First-principles data

Crystal; Case; Method; Remark; Result
p(2×2) asymmetric-dimer structure of clean Ge(100); SiH3Cl adsorbed, 1.28 nm² cell; optB88-vdW//r²SCAN+rVV10; not checked against measurements; molecular adsorption energy (negative if bound) -0.48 eV
an isolated pair of neutral Zn and Lu atoms; lowest electronic state found, relative to the separate atoms; scalar-relativistic CCSD(T); "not checked against measurements; less sure, as one determinant describes the pair poorly"; interaction energy at a separation of 2 Å 3.267 eV
interstitial N at the coincidence interface of Pnma NiSi(010) with two sheets of graphene; one solute atom per 1.13 nm², matched at 4:21 surface cells, rotated by 12.6°, graphene strained by 2.4% and 1%; r²SCAN+rVV10; "not checked against measurements; an idealized interface, with no sites tried inside the graphene"; free-surface segregation energy from an interstitial site in bulk NiSi (negative if bound) (solute on the graphene fracture surface) 2.43 eV
amorphous InGaZnO4 of low density (4.75 g/cm³); "O atom (bonded to 2 In and 1 Zn; 3.92 Å from the defect) at an O vacancy holding two H (charge +2; as one H on metal and a hydroxyl; the missing O was bonded to 2 In and 1 Ga; nearest metals Ga at 1.7 Å, In at 2.0 Å, In at 2.4 Å, Ga at 3.3 Å and Zn at 3.8 Å)"; LAK on r²SCAN geometries; "such values missed their lab check; a learned potential made the glass"; NQCC C_Q for ¹⁷O 4.15 MHz
gas-phase reaction AlEt3 → AlEt2 + Et; -; ωB97M(2)//PBE0-D3(BJ); not checked against measurements; reaction enthalpy for bond cleavage at 298 K 325.6 kJ mol⁻¹
Si-doped Σ11 (332)[1-10] symmetric tilt grain boundary in bcc Mo; most stable interstitial site, one solute atom per 0.93 nm²; r²SCAN; this method missed its lab check; energy of the segregated solute minus that of the solute on a substitutional site in bulk Mo -0.01 eV
free-standing β-Ga2O3 (010) slab (C2/m phase) with 10 cation layers; indexed on a 12.2 × 3.0 × 5.8 Å cell, with 3 HCl taken up on each face per 69 Å² cell; r²SCAN+rVV10; "not checked against measurements; sensitive to the arrangement of H"; "average Bader charge per cation in cation layer 1 from the higher-E_vac surface 1.88 e; average Bader charge per cation in cation layer 2 from the higher-E_vac surface 1.94 e; average Bader charge per cation in cation layer 3 from the higher-E_vac surface 1.96 e; average Bader charge per cation in cation layer 4 from the higher-E_vac surface 1.96 e; average Bader charge per cation in cation layer 5 from the higher-E_vac surface 1.95 e; average Bader charge per cation in cation layer 6 from the higher-E_vac surface 1.96 e"
amorphous SiO2 with 4.1 Si-CH3 per nm²; "Hf atom (in a molecule with no bond to the surface; bonded to 3 N and 5 C) of intact adsorbed HfCp(NMe2)3, coverage 0.69 per nm²"; r²SCAN ΔSCF on r²SCAN+rVV10 geometries; "its lab check passed, but had no case like this; one small patch, and a learned potential made the glass; its calibration, in a metal, may not carry over; less sure for a transition metal in a compound"; Hf 4f7/2 XPS peak position on a binding-energy scale zeroed at the adsorbate-free surface's vacuum level and calibrated with one measured line 19.81 eV